Simulation summary

Compound  Symmetry  Case  Functional  Remark  Result  observed
GaMnSr  P4/nmm  -  GGA-PBEsol  -  density 5.014 g/cm³; mean distance to the nearest neighbour 2.764 Å; lattice constant a 4.394 Å; lattice constant c 7.284 Å; mean distance from the Ga site to its 4 nearest neighbours 2.530 Å  -
Ba2Ni3P8Pt  P-4m2  -  r²SCAN  -  density 5.872 g/cm³; mean distance to the nearest neighbour 2.372 Å; lattice constant a 6.578 Å; lattice constant c 5.841 Å; mean distance from the Pt site to its 4 nearest neighbours 2.340 Å  -
Eu2CuAu3Sn4  C222  -  GGA-PBEsol  -  density 10.24 g/cm³; mean distance to the nearest neighbour 2.804 Å; lattice constant a 6.460 Å; lattice constant b 11.12 Å; lattice constant c 6.472 Å; mean distance from the Sn site to its 5 nearest neighbours 2.698 Å  -
C6Br4F8N2O6  P-1  -  r²SCAN+D3(BJ)  -  density 2.592 g/cm³; mean distance to the nearest neighbour 1.404 Å; lattice constant a 6.094 Å; lattice constant b 7.943 Å; lattice constant c 9.926 Å; mean distance from the Br site to its first shell of neighbours 1.970 Å  -
Ta5V2  R-3m  -  r²SCAN  -  density 14.22 g/cm³; mean distance to the nearest neighbour 2.722 Å; lattice constant a 4.567 Å; lattice constant c 19.52 Å; mean distance from the V site to its 8 nearest neighbours 2.766 Å  -
CaCl6Ti  R-3  -  GGA-PBEsol  -  density 2.548 g/cm³; mean distance to the nearest neighbour 2.386 Å; lattice constant a 6.273 Å; lattice constant c 17.25 Å; mean distance from the Cl site to its first shell of neighbours 2.337 Å  -
Ge3Pd2  P6_3/mmc  -  r²SCAN  -  density 8.134 g/cm³; mean distance to the nearest neighbour 2.563 Å; lattice constant a 4.010 Å; lattice constant c 12.63 Å; mean distance from the Ge site to its first shell of neighbours 2.812 Å  -
Sn2NiF6  P-3  spins alternating (10-10) planes  r²SCAN+rVV10  -  density 5.480 g/cm³; mean distance to the nearest neighbour 2.079 Å  -
HfW4Se10  P-3m1  -  r²SCAN+rVV10  -  density 8.755 g/cm³; mean distance to the nearest neighbour 2.568 Å; lattice constant a 3.434 Å; lattice constant c 31.64 Å; mean distance from the W site to its 6 nearest neighbours 2.559 Å  -
TaCoIrAl5  P1  -  r²SCAN  -  density 8.176 g/cm³; mean distance to the nearest neighbour 2.524 Å; lattice constant a 5.332 Å; lattice constant b 8.047 Å; lattice constant c 8.283 Å  -
BeGeNa2S4  I-4  -  HSE  -  density 2.548 g/cm³; mean distance to the nearest neighbour 2.295 Å; lattice constant a 6.194 Å; lattice constant c 8.694 Å; mean distance from the Na site to its 4 nearest neighbours 2.785 Å  -
C14H26PdO6  P-1  -  r²SCAN+rVV10  -  density 1.666 g/cm³; mean distance to the nearest neighbour 1.131 Å; lattice constant a 5.251 Å; lattice constant b 9.047 Å; lattice constant c 9.276 Å; mean distance from the Pd site to its 6 nearest neighbours 2.283 Å  -
BaLaFe2O5  P4/mmm  -  GGA-PBEsol  -  density 6.796 g/cm³; mean distance to the nearest neighbour 2.113 Å; lattice constant a 3.903 Å; lattice constant c 7.507 Å; mean distance from the La site to its 8 nearest neighbours 2.505 Å  -
AgBiS  P1  -  r²SCAN  -  density 7.288 g/cm³; mean distance to the nearest neighbour 2.535 Å; lattice constant a 4.414 Å; lattice constant b 5.839 Å; lattice constant c 6.381 Å; mean distance from the Ag site to its 3 nearest neighbours 2.536 Å  -
CsPb2Rb3Sn2  Pm  -  GGA-PBEsol  -  density 5.089 g/cm³; mean distance to the nearest neighbour 3.379 Å; lattice constant a 7.235 Å; lattice constant b 6.765 Å; lattice constant c 7.243 Å; β of the conventional cell 106.6 °  -
FeNbO3  R-3  -  r²SCAN  -  density 5.912 g/cm³; mean distance to the nearest neighbour 2.017 Å; lattice constant a 5.193 Å; lattice constant c 14.20 Å; mean distance from the Fe site to its 6 nearest neighbours 2.105 Å  -
BaMnP2V  F222  -  GGA-PBEsol  not the ground state  density 5.464 g/cm³; mean distance to the nearest neighbour 2.496 Å; lattice constant a 5.352 Å; lattice constant b 13.03 Å; lattice constant c 15.96 Å  -
Hf6ZnAl5  Cmmm  -  r²SCAN  -  density 9.560 g/cm³; mean distance to the nearest neighbour 2.938 Å; lattice constant a 4.240 Å; lattice constant b 12.72 Å; lattice constant c 8.184 Å; mean distance from the Hf site to its first shell of neighbours 3.030 Å  -
Ir3NiSi2  Ibam  -  r²SCAN  -  density 13.39 g/cm³; mean distance to the nearest neighbour 2.388 Å; lattice constant a 5.531 Å; lattice constant b 11.02 Å; lattice constant c 5.626 Å  -
Au3Cu4Si  P4/mmm  at 9 GPa  r²SCAN  -  density 13.58 g/cm³; mean distance to the nearest neighbour 2.576 Å; change in volume -5.171 %  -
Ce2Co2GeH2Pb  P4mm  -  GGA-PBEsol  -  density 9.190 g/cm³; mean distance to the nearest neighbour 2.392 Å; lattice constant a 4.094 Å; lattice constant c 7.332 Å; mean distance from the Pb site to its 4 nearest neighbours 2.593 Å  -
InN4Sc3  R3m  -  r²SCAN  -  density 4.282 g/cm³; mean distance to the nearest neighbour 2.113 Å; lattice constant a 3.482 Å; lattice constant c 33.88 Å; mean distance from the Sc site to its 4 nearest neighbours 2.116 Å  -
RhSiTa4  I422  -  GGA-PBEsol  -  density 14.50 g/cm³; mean distance to the nearest neighbour 2.619 Å; lattice constant a 6.230 Å; lattice constant c 5.046 Å; mean distance from the Si site to its 10 nearest neighbours 2.638 Å  -
CoMnRhSi  F-43m  -3% biaxial strain in the (001) plane  GGA-PBEsol  -  density 8.628 g/cm³; mean distance to the nearest neighbour 2.486 Å; shortest distance from Si to its first shell of neighbours 2.486 Å; longest distance from Si to its first shell of neighbours 2.486 Å; strain normal to the (001) plane 4.807 %  -
CsPbBr3  I4/mcm  -  GGA-PBEsol  -  density 4.910 g/cm³; mean distance to the nearest neighbour 3.106 Å; lattice constant a 8.115 Å; lattice constant c 11.91 Å; shortest distance from Pb to another atom 2.965 Å  CsPbBr3 (orthorhombic, Pnma): density 4.87 g/cm³ (300 K)
He  Im-3m  -  HSE06+D3  doubtful: two programs disagree under rVV10  density 0.516 g/cm³; mean distance to the nearest neighbour 2.558 Å; lattice constant a 2.954 Å; mean distance from the He site to its 8 nearest neighbours 2.558 Å  -
La3MgRu  Pm-3m  -0.5% biaxial strain in the (001) plane  r²SCAN  -  density 5.357 g/cm³; mean distance to the nearest neighbour 2.984 Å; shortest distance from Mg to its first shell of neighbours 3.891 Å; longest distance from Mg to its first shell of neighbours 3.908 Å; strain normal to the (001) plane 0.367 %  -
CTe2  P-3m1  -  r²SCAN+rVV10  -  density 7.026 g/cm³; mean distance to the nearest neighbour 2.472 Å; lattice constant a 3.340 Å; lattice constant c 6.536 Å; shortest distance from Te to another atom 2.472 Å  -
BiNaSe8W2  C2/m  -  HSE  -  density 6.361 g/cm³; mean distance to the nearest neighbour 2.475 Å; lattice constant a 12.83 Å; lattice constant b 13.84 Å; lattice constant c 9.041 Å; β of the conventional cell 126.8 °  -
fcc Ta  -  -  GGA-PBEsol  -  density 16.50 g/cm³; mean distance to the nearest neighbour 2.953 Å; lattice constant a 4.177 Å; mean distance from the Ta site to its 12 nearest neighbours 2.953 Å  Ta (cubic, Im-3m): density 16.6 g/cm³
Ge4MoW  F222  -  r²SCAN  -  density 10.43 g/cm³; mean distance to the nearest neighbour 2.635 Å; lattice constant a 4.784 Å; lattice constant b 8.442 Å; lattice constant c 8.991 Å; mean distance from the W site to its 10 nearest neighbours 2.733 Å  -
CoGa5La  P4/mmm  -  r²SCAN  -  density 7.016 g/cm³; mean distance to the nearest neighbour 2.651 Å; lattice constant a 4.302 Å; lattice constant c 6.988 Å; mean distance from the La site to its 12 nearest neighbours 3.080 Å  -